Simulation summary

ordered BeGe₀.₅Si₀.₅AsP [P1, #1] by MACE-MPA-0+D3(BJ) (machine-learned potential) → bulk modulus 95 GPa
MnNiCu₂ [I4/mmm, #139] by MACE-MPA-0 (machine-learned potential) → bulk modulus 149 GPa
Mn₄Al₃ [I4/mmm, #139] by r2SCAN → bulk modulus 195 GPa
NbW₂MoS₈ [Pm, #6] by rVV10 → bulk modulus 58 GPa